Calculations on MgPt$_3$ in Pm$\bar{3}$m with r²SCAN yield a density of 16.70 g/cm³, an energy above competing phases of -45 meV/atom, a cohesive energy of 5.31 eV/atom and a states at Fermi level of 0.94 per eV per atom. With r²SCAN, we obtain for Ca$_4$Ge$_3$Ni in C2/m a density of 3.71 g/cm³, an energy above competing phases of 88 meV/atom, a cohesive energy of 3.67 eV/atom and a states at Fermi level of 0.50 per eV per atom.